silicon (001) (clean, 2x1 reconstruction), band of the antisymmetric C-H stretch of CH3 bonded to Si (2 modes per cell) at the reacting site after the step SiH3CH3(g) → SiH2CH3* + H* (at the two atoms of one dimer (bare Si and bare Ge)), 2.4 nm² cell / PBEsol (remark: not checked against measurements; the product may have lower forms; rough, from few k-points) / infrared band strength per cell, summed over the two in-plane axes: 2.0 km/mol
OH-terminated amorphous SiO2 (4.1 OH nm⁻²), band of the Si-H stretch of SiH3 bonded to O (the higher in wavenumber of 2 such; 2 modes per cell) at the reacting site after the step O-H* + SiH3(NiPr2) → O-SiH3* + HNiPr2, 1.5 nm² cell / PBEsol (remark: not checked against measurements; one small patch, and a learned potential made the glass; the product may have lower forms; rough, from few k-points) / infrared band strength per cell, summed over the two in-plane axes: 76 km/mol